Simulation summary

Compound & Space group & System & Theory & Calculated band gap [eV] \\
\hline
PbZnSr₂Te₄ & P2/m & - & GW (G0W0@PBEsol) & 1.20 \\
In₆P₃AsSb₂ & P3m1 & - & DFT (PBEsol) & 0.00 \\
ZrGaN₂ & C2/m & - & r2SCAN meta-GGA & 0.00 \\
RbScTe2 & R-3m & -0.5% uniaxial strain along [1-100] & HSE06 hybrid DFT & 1.61 \\